Task: estimate the rev-vdW-DF2 result for the reaction SiH2SiH2* → 2 SiH2* on Si-terminated HfSi(210) (axes b < c < a).
Answer: Si-Si distance in the transition state (breaking bond) 3.29 Å, magnitude of the transition state's imaginary frequency (rigid slab) 129 cm-1, net Bader charge on the adsorbate in the transition state -0.94 e and zero-point correction to the forward barrier -0.03 eV

Q: What does rev-vdW-DF2 give for the reaction SiH3SiH2* → SiH3* + SiH2* on Ru/Si-terminated CsCl-type RuSi(110) precovered with 8.2 Si per nm² (0.97 nm² surface supercell)?
A: The Si-Si distance in the transition state (breaking bond) is 3.04 Å, the magnitude of the transition state's imaginary frequency (rigid slab) is 13 cm-1, the net Bader charge on the adsorbate in the transition state is 0.27 e and the zero-point correction to the forward barrier is 0.00 eV.